First-principles data

Formula; Symmetry; Case; Theory; Result
MgPdAu6; Fmmm; -; vdW-DF-C09; calculated band gap 0.0 eV
triclinic tantalum arsenide Ta3As; P1, triclinic; neutral missing As atom (v_As), 32-atom supercell, As-rich conditions; r2SCAN meta-GGA; formation energy 3.5 eV